Simulation summary

Compound	Space group	Theory	Calculated minimum direct band gap [eV]
MgIn2PbCl6	R3	DD-RSH-CAM	4.936